Simulation summary

tetragonal Cu₃Pt₄W (I4/mmm) by PET-OMat-S (machine-learned potential) -> elastic stiffness constant C44 89.28 GPa, VRH Poisson's ratio 0.335, polycrystalline longitudinal sound velocity 4.252 km s⁻¹, transverse acoustic velocity v_T in polycrystalline form 2.118 km s⁻¹, θ_D^el 291.4 K
Co3Ag (P-6m2) by MACE-MPA-0 (machine-learned potential) -> elastic stiffness constant C44 42.80 GPa, VRH Poisson's ratio 0.320, polycrystalline longitudinal sound velocity 5.077 km s⁻¹, transverse acoustic velocity v_T in polycrystalline form 2.613 km s⁻¹, θ_D^el 371.9 K